[r²SCAN+rVV10 on r²SCAN geometries] pristine Si(100) in the p(2×2) asymmetric-dimer structure, one impact of a neutral 5 eV H atom, θi = 0° from the normal, aim point 0.1 Å off the topmost Si, impact parameter b = 0.10 Å (top Si) and 1.82 Å (Si, 1.4 Å deep), T_slab = 0 K, at peak projectile force F_max (remark: not checked against measurements; one trajectory, not a mean): potential energy relative to the slab at rest and the projectile at infinity = 4.73 eV